Al2NP (R3m) by PBE → lowest Γ-point phonon frequency excluding acoustic modes (imaginary reported as negative) 151.9 1/cm
tetragonal Ga₂Na (I4/mmm, no. 139) by PBEsol → lowest Γ-point phonon frequency excluding acoustic modes (imaginary reported as negative) 80.03 1/cm
tetragonal MnZn₇As₄ (P-42m, no. 111), at 1 GPa by RPBE → net magnetization 0.21 Bohr magnetons per atom
monoclinic BiSe₂ (C2/m, no. 12) by PET-MAD-S 1.6 (machine-learned potential) (remark: doubtful: it includes the strain energy of another functional's geometry) → formation enthalpy -0.32 eV atom⁻¹
MnNbBi2 (P-3m1) by PBE → mean atomic volume 23.7 Å3/atom
tetragonal NbAlSr₂O₆ (P4/mmm, no. 123), -3% biaxial strain in the (100) plane, other dimensions held by B3LYP → computed energy band gap 2.06 eV
monoclinic ordered WSe₀.₂₅S₁.₇₅ (Cm, no. 8), -1.2% biaxial strain in the (100) plane by PET-OMat-S+D3(BJ) (machine-learned potential) → E_strain 4.338 meV atom⁻¹, mean in-plane stress σ∥ (positive = tensile) -3.311 GPa
cubic CaF₂ (Fm-3m, no. 225), +2% biaxial strain in the (001) plane by PBE → E_strain 4.981 meV atom⁻¹, mean in-plane stress σ∥ (positive = tensile) 3.260 GPa
monoclinic Cr₂Ta₂CN₃ (C2/m, no. 12) by r²SCAN (remark: doubtful: it includes the strain energy of another functional's geometry) → formation enthalpy -0.63 eV atom⁻¹
orthorhombic ordered Si₀.₁₂₅Ge₀.₈₇₅ (Pmm2, no. 25), +2.25% shear strain between [100] and [010] by LDA → E_strain 1.472 meV atom⁻¹, shear component of the stress tensor 0.974 GPa
monoclinic NiZrSi₄ (P2/c, no. 13) by MACE-MPA-0 (machine-learned potential) → formation enthalpy -0.30 eV atom⁻¹
orthorhombic VAsF (Cmmm, no. 65) by HSE06 (remark: not the ground state) → highest spin magnetic moment among all atomic sites 1.921 μ_B